We ran r2SCAN on the PdAsO4 (110) surface (I4_1md, no. 109) (4.6 Å thin film) and found that its electronic DOS in a window of about ±0.2 eV centered on the Fermi energy is 0.813 states/eV per atom. We ran PBEsol on the (100) surface of Zr2ZnN (Cmcm) (4.9 Å film) and found that its electronic DOS in a window of about ±0.2 eV centered on the Fermi energy is 0.907 states/eV per atom. When the MgNi2Cu3 (0001) surface (R-3m, no. 166) (18.8 Å thin film) is calculated with PBEsol (remark: doubtful), the electronic DOS in a window of about ±0.2 eV centered on the Fermi energy is 0.694 states/eV per atom. When the (101) surface of ScAgAs2 (P4/nmm) (10.7 Å film) is calculated with r2SCAN+SOC, the electronic DOS in a window of about ±0.2 eV centered on the Fermi energy is 0.322 states/eV per atom. We ran LDA on the (100) surface of CaRh2Ge2 (P4/nmm) (4.2 Å film) and found that its electronic DOS in a window of about ±0.2 eV centered on the Fermi energy is 0.565 states/eV per atom. We ran OFR2 on the ZrTaRu (110) surface (I4mm, no. 107) (11.3 Å thin film) and found that its electronic DOS in a window of about ±0.2 eV centered on the Fermi energy is 0.835 states/eV per atom. We ran AM05 on TaCrAlC (P6_3mc, no. 186) and found that its electronic DOS in a window of about ±0.2 eV centered on the Fermi energy is 0.562 states/eV per atom. We ran r2SCAN on the β-Nb2C (11-20) surface (P-31m, no. 162) (5.4 Å thin film) and found that its electronic DOS in a window of about ±0.2 eV centered on the Fermi energy is 0.924 states/eV per atom. We ran vdW-DF2 on V2MoS6 (C2/m) and found that its electronic DOS in a window of about ±0.2 eV centered on the Fermi energy is 0.414 states/eV per atom. We ran PBEsol on the (11-20) surface of SrCaNiZn (R3m) (8.3 Å film) (remark: doubtful) and found that its electronic DOS in a window of about ±0.2 eV centered on the Fermi energy is 0.575 states/eV per atom. We ran N12 on the Sc2IrPt (110) surface (P4/mmm, no. 123) (4.5 Å thin film) (remark: doubtful) and found that its electronic DOS in a window of about ±0.2 eV centered on the Fermi energy is 0.665 states/eV per atom. We ran HSE06 on Ta3Mo4 (R-3m) and found that its electronic DOS in a window of about ±0.2 eV centered on the Fermi energy is 0.408 states/eV per atom.